Calculated properties

CuCl on Al-terminated θ-CuAl₂(001) with 5.5 preadsorbed Cu atoms per nm², 1.46 nm² cell | rev-vdW-DF2 (remark: an adsorbed state may be short-lived; the layer has a lower arrangement that the search missed) | shortest Cu-Al distance (adsorbate Cu, surface Al): 2.40 Å | shortest Cu_ads–Cu_surf distance: 2.44 Å | shortest Cl-Al distance (adsorbate Cl, surface Al): 2.28 Å | adsorbate Cu–Cl bond length: 2.34 Å